formula & case & method & remark & maximum deviation from 90° of the angles between lattice vectors [°] \\
\hline
anatase TiO2 with 2 Er for Ti and 1 O vacancy in 8 formula units & lowest arrangement found, stress-free, space group P1, the ideal anatase cell's axes a ≤ b & GGA-PBEsol & not checked against measurements; the anatase cell is probably only metastable & 15.8 \\